amorphous InZnO_x (In/Zn = 1/3), O atom (bonded to 1 In and 4 Zn; 2.77 Å from the defect) at an O vacancy holding one H (charge -1; as H on metal; the missing O was bonded to 1 In and 3 Zn; nearest metals Zn at 1.9 Å, Zn at 2.0 Å, Zn at 2.1 Å, In at 2.2 Å and Zn at 3.1 Å) by r2SCAN (remark: such values missed their lab check; a learned potential made the glass; it may ionize in a larger cell; metals trap two of the electrons, and in HSE06 such forms are almost never as stable as charge +1) -> quadrupole coupling C_Q of ¹⁷O -1.68 MHz, field-gradient asymmetry η 0.78
amorphous In-Ga-Zn oxide (In:Ga:Zn = 2:3:1), O atom (bonded to 1 In and 2 Ga; 3.31 Å from the defect) (the higher in coupling of 2 such) at interstitial H (charge -1; as a hydroxyl; nearest metals Ga at 2.4 Å, Ga at 2.5 Å, In at 2.6 Å, Ga at 2.8 Å and In at 3.2 Å) by LAK on r2SCAN geometries (remark: such values missed their lab check; a learned potential made the glass; the structure isn't a minimum in HSE06; metals trap two of the electrons, and in HSE06 such forms are almost never as stable as charge +1) -> quadrupole coupling C_Q of ¹⁷O 6.17 MHz
In-Ga-Zn oxide (amorphous, 2:1:3 metal atomic ratio), O atom (bonded to 3 In and 1 Zn; to 2 In and 2 Zn without the defect; 3.10 Å from the defect) at interstitial H (charge -1; as H on metal; nearest metals Zn at 1.7 Å, In at 1.9 Å, Zn at 2.9 Å, Zn at 3.4 Å and Ga at 3.5 Å) by r2SCAN (remark: such values missed their lab check; a learned potential made the glass; usually not the lowest form at this charge; includes a lasting rearrangement of the glass) -> quadrupole coupling C_Q of ¹⁷O 2.13 MHz, field-gradient asymmetry η 0.68
amorphous GaZnO_x (Ga/Zn = 2/1), O atom (bonded to 2 Ga and 1 Zn; 3.20 Å from the defect) at an O vacancy (charge 0; the missing O was bonded to 3 Ga; nearest metals Ga at 1.4 Å, Ga at 2.2 Å, Ga at 2.8 Å, Zn at 3.3 Å and Ga at 3.3 Å) by HSE06 on r2SCAN geometries (remark: such values missed their lab check; a learned potential made the glass; the sign means little, as η is near 1) -> quadrupole coupling C_Q of ¹⁷O 5.60 MHz
amorphous InGaO_x (In/Ga = 2/1), O atom (bonded to 2 In and 1 Ga; 2.51 Å from the defect) at interstitial H (charge +1; as a hydroxyl; nearest metals Ga at 2.4 Å, In at 2.6 Å, Ga at 2.9 Å, In at 2.9 Å and In at 3.1 Å) by r2SCAN (remark: such values missed their lab check; a learned potential made the glass) -> quadrupole coupling C_Q of ¹⁷O 4.19 MHz, field-gradient asymmetry η 0.51
amorphous Ga-Zn oxide (Ga:Zn = 5:1), O atom (bonded to 3 Ga and 1 Zn; to 3 Ga without the defect; 3.78 Å from the defect) at interstitial H (charge -1; as a hydroxyl; nearest metals Ga at 2.4 Å, Ga at 2.6 Å, Ga at 2.7 Å, Zn at 3.0 Å and Ga at 3.2 Å) by LAK on r2SCAN geometries (remark: such values missed their lab check; a learned potential made the glass; metals trap two of the electrons) -> quadrupole coupling C_Q of ¹⁷O 4.44 MHz
amorphous In-Ga-Zn oxide (In:Ga:Zn = 3:2:1), O atom (bonded to 2 In, 1 Ga and 1 Zn at 1.98 to 2.16 Å), defect-free, quenched sample 6 by HSE06 on r2SCAN geometries (remark: such values missed their lab check; a learned potential made the glass; the sign means little, as η is near 1) -> quadrupole coupling C_Q of ¹⁷O -1.83 MHz
amorphous GaZnO_x (Ga/Zn = 1/2), O atom (bonded to 3 Ga; 3.03 Å from the defect) at an O vacancy (charge 0; the missing O was bonded to 2 Ga and 1 Zn; nearest metals Zn at 1.5 Å, Ga at 1.9 Å, Ga at 2.4 Å, Zn at 3.2 Å and Zn at 3.4 Å) by r2SCAN (remark: such values missed their lab check; a learned potential made the glass) -> quadrupole coupling C_Q of ¹⁷O 5.10 MHz, field-gradient asymmetry η 0.35